Compound, Symmetry, Case, Theory, Remark, Result
AgTaO3, Pm-3m, on the lattice of KTaO3, SCAN+rVV10, -, hole mass (harmonic mean over directions) 1.626 m_e
CdIn2SnAs3P, Cc, -, DFT-HSE06, doubtful: it includes the strain energy of another functional's geometry, energy relative to the Cm order with 67% unlike pairs 16.99 meV/atom